{"compound": "ordered FeSe1.5S0.5 (001) surface", "space_group": "Pm", "system": "outermost layer S, subsurface Fe", "method": "r²SCAN", "work function [eV]": 5.05}
{"compound": "L10 NiPt", "space_group": "P4/mmm", "system": "(101) surface, ending in NiPt over NiPt", "method": "r²SCAN", "work function [eV]": 4.99}
{"compound": "BaP2Pd2Sr (10-12) surface", "space_group": "P-3m1", "system": "outermost layer P, subsurface Pd", "method": "r²SCAN", "work function [eV]": 3.46}
{"compound": "LaNi2Si2 (103) surface", "space_group": "I4/mmm", "system": "outermost layer Ni, subsurface Si", "method": "r²SCAN", "work function [eV]": 3.61}
{"compound": "AlCZr3 (001) surface", "space_group": "Cmcm", "system": "outermost layer Zr, subsurface C", "method": "r²SCAN", "work function [eV]": 3.53}
{"compound": "Pt2ZrIn", "space_group": "Fm-3m", "system": "(111) surface, ending in In over Pt", "method": "r²SCAN", "work function [eV]": 4.11}
{"compound": "Mg2Ga5", "space_group": "I4/mmm", "system": "(100) surface, ending in MgGa over 3 Ga", "method": "r²SCAN", "work function [eV]": 3.54}
{"compound": "Ag2Pd3S (111) surface", "space_group": "P4_132", "system": "outermost layer Ag, subsurface 3 Ag", "method": "r²SCAN", "work function [eV]": 4.43}
{"compound": "CoAl6Si2", "space_group": "P-62m", "system": "(0001) surface, ending in Al3Si2 over CoAl3", "method": "r²SCAN", "work function [eV]": 4.53}
{"compound": "As3CuGe2 (010) surface", "space_group": "Cc", "system": "outermost layer CuGeAs2, subsurface Ge2As2", "method": "r²SCAN", "work function [eV]": 4.77}
{"compound": "Sb2Se (0001) surface", "space_group": "P-3m1", "system": "outermost layer Se, subsurface Sb", "method": "r2SCAN+rVV10", "work function [eV]": 4.81}
{"compound": "Mg15Si (0001) surface", "space_group": "P-6m2", "system": "outermost layer 4 Mg, subsurface Mg", "method": "r²SCAN", "work function [eV]": 3.80}
{"compound": "Co7W (10-10) surface", "space_group": "P-6m2", "system": "outermost layer 2 Co, subsurface WCo", "method": "r²SCAN", "work function [eV]": 4.98}
{"compound": "GeTiY (101) surface", "space_group": "I4/mmm", "system": "outermost layer a half-occupied layer of Y, subsurface Ti", "method": "r²SCAN", "work function [eV]": 3.32}
{"compound": "α-pentatantalum trisilicide (112) surface", "system": "outermost layer Si, subsurface 2 Ta", "method": "r²SCAN", "work function [eV]": 4.44}
{"compound": "AgCr2Te4 (110) surface", "space_group": "Fd-3m", "system": "outermost layer a half-occupied layer of Te, subsurface AgCrTe2", "method": "r2SCAN+rVV10", "work function [eV]": 5.18}